* Ni2SnPb7 (C2): DFT-PBEsol density of states within about 0.4 eV of the Fermi level 0.571 states/eV per atom, highest zone-centre vibration of the computed cell 173.3 cm⁻¹